Computed values

Calculations on the (21-31) surface of RbAg2Au3 in P6/mmm with r²SCAN yield a surface energy of 0.7 J/m2.
Calculations on ZnBe2N2(101) in Cmc2_1 with r²SCAN (remark: may be polar) yield a surface energy of 1.2 J/m2.
Calculations on Ca3SnTe4(210) in Pm-3m with r2SCAN+rVV10 yield a surface energy of 0.6 J/m2.
With r2SCAN+rVV10, we obtain for MoAs2Te2(11-20) in P3m1 a surface energy of 1.0 J/m2.
With r2SCAN+rVV10, we obtain for K3AgAl4O8(100) in P2_1/c a surface energy of 1.4 J/m2.
Calculations on NbTeI(10-13) in P31m with r2SCAN+rVV10 yield a surface energy of 0.3 J/m2.
With r²SCAN, we obtain for Mo3C2(031) in Pnnm a surface energy of 2.4 J/m2.
With r²SCAN, we obtain for ordered Cd0.25Zn0.75Te(100) in P-43m a surface energy of 0.4 J/m2.
With r²SCAN, we obtain for V2BeSi3(021) in C222_1 a surface energy of 2.3 J/m2.
Calculations on Na4ZnGa12P10(111) in I-43m with r²SCAN (remark: may be polar) yield a surface energy of 0.9 J/m2.
With r²SCAN, we obtain for Nb4As3N(10-12) in P6_3/mmc a surface energy of 1.8 J/m2.
With r²SCAN, we obtain for Be2Ge5N8(100) in P2_1/m a surface energy of 1.2 J/m2.
With r²SCAN, we obtain for ordered Hf0.5Zr0.5(11-20) in P-6m2 a surface energy of 1.9 J/m2.
With r²SCAN, we obtain for BeIn4Se7(101) in C2 a surface energy of 0.4 J/m2.
With r²SCAN, we obtain for Na4Au2O(110) in I4/mmm a surface energy of 0.4 J/m2.
With r²SCAN, we obtain for Pb3Sb4O9(10-11) in R3 (remark: may be polar) a surface energy of 0.3 J/m2.